First-principles data

Task: estimate the r2SCAN+D3(BJ) result for a (111)-oriented surface of L12 ZrPt3 [No. 221] (6.9 Å film).
Answer: density of states within about 0.2 eV of the Fermi level 0.615 states/eV per atom

Task: estimate the r2SCAN meta-GGA result for a (110)-oriented surface of Y5AsSb4 [No. 139] (12.1 Å film).
Answer: density of states within about 0.2 eV of the Fermi level 0.085 states/eV per atom

Q: What does GGA-PBEsol give for the (100) surface of Au3Cu [I4/mmm] (9.9 Å film)?
A: The density of states within about 0.2 eV of the Fermi level is 0.261 states/eV per atom.

Task: estimate the HSE06 hybrid DFT result for the (10-10) surface of Hf2Zr3N4 [P-3m1] (8.3 Å film).
Answer: density of states within about 0.2 eV of the Fermi level 0.396 states/eV per atom

Task: estimate the HSE06 hybrid DFT result for a (110)-oriented surface of TaWSi4 [No. 123] (6.8 Å film).
Answer: density of states within about 0.2 eV of the Fermi level 0.536 states/eV per atom

Task: estimate the r2SCAN meta-GGA result for a (10-10)-oriented surface of MgAu2AgAl2 [No. 164] (7.8 Å film).
Answer: density of states within about 0.2 eV of the Fermi level 0.228 states/eV per atom

Q: What does HSE06 hybrid DFT give for a (110)-oriented surface of CrIr2Zn [No. 123] (7.7 Å film)?
A: The density of states within about 0.2 eV of the Fermi level is 0.481 states/eV per atom.

Q: What does r2SCAN meta-GGA give for SrIrIn2 [Cmcm]?
A: The density of states within about 0.2 eV of the Fermi level is 0.477 states/eV per atom.

Task: estimate the GGA-PBEsol result for the (110) surface of VW2Si6 [I4/mmm] (9.0 Å film).
Answer: density of states within about 0.2 eV of the Fermi level 0.647 states/eV per atom

Task: estimate the r2SCAN meta-GGA result for a (11-20)-oriented surface of Zr3N [No. 167] (14.0 Å film).
Answer: density of states within about 0.2 eV of the Fermi level 0.773 states/eV per atom

Task: estimate the r2SCAN meta-GGA result for a (010)-oriented surface of InGa2N2As [No. 44] (3.6 Å film).
Answer: density of states within about 0.2 eV of the Fermi level 0.167 states/eV per atom

Task: estimate the r2SCAN+rVV10 result for a sheet of SnMoSe3Te [Pm] (2 layers).
Answer: density of states within about 0.2 eV of the Fermi level 0.406 states/eV per atom